Crystal; Space group; Functional; Resistivity's change with a tenth of the assumed scattering rate [%]
zirconium cobalt boride Zr2Co6B; Fm-3m, no. 225; r2SCAN+DMFT at 600 K with a fixed double counting; 79